## adsorbate-free rutile-type TiO2(110), ordered monolayer of the phosphonic acid C11H25O4P (R-PO(OH)2 → RPO3H* + H*, R = 11-hydroxyundecyl, H* on a surface anion), packing density 2.61 molecules/nm², 1 per supercell
BEEF-vdW on rev-vdW-DF2 geometries results
remark: this kind of calculation missed its lab check; sensitive to the slab's thickness; such changes were mostly too negative
change in work function on coating (the step in the vacuum level, with no band bending): -0.36 eV

## bare RuAl(110) surface, ordered monolayer of the thiol C11H25NS (R-SH → RS* + ½ H2, R = 11-aminoundecyl), packing density 3.19 molecules/nm², 2 per supercell
r²SCAN+rVV10 on rev-vdW-DF2 geometries results
remark: this kind of calculation missed its lab check; r2SCAN+rVV10's magnetism here may be an artefact; such changes were mostly too negative
change in work function on coating: -1.02 eV